r2SCAN gives Ir2 Pt3 (#166) a mean atomic volume of 15 Å³/atom.
r2SCAN predicts that Pd3 Zn7 (#12) has a mean atomic volume of 14 Å³/atom.
r2SCAN predicts that Te1 Y2 Zn2 (#166) has a mean atomic volume of 24 Å³/atom.
r2SCAN predicts that Ca1 Ga1 Pd2 (#194) has a mean atomic volume of 19 Å³/atom.
r²SCAN+rVV10 predicts that C14H12N2O4S (#4) has a mean atomic volume of 10 Å³/atom.
r²SCAN+U gives O8 P2 V1 Zr1 (#12) a mean atomic volume of 12 Å³/atom.
r2SCAN gives Ga2 La2 Sc1 (#12) a mean atomic volume of 27 Å³/atom.
r2SCAN gives Ca2 In6 O12 Ra1 (#174) a mean atomic volume of 13 Å³/atom.
r2SCAN gives Cu1 Y2 Zn3 (#25) a mean atomic volume of 20 Å³/atom.
r²SCAN+U predicts that Mn1 Na2 O6 Si2 (#58) has a mean atomic volume of 12 Å³/atom.
r2SCAN gives F7 In2 Rb1 Zn2 (#155) a mean atomic volume of 20 Å³/atom.
r2SCAN gives Ge1 Hf1 Sc3 Si7 (#25) a mean atomic volume of 17 Å³/atom.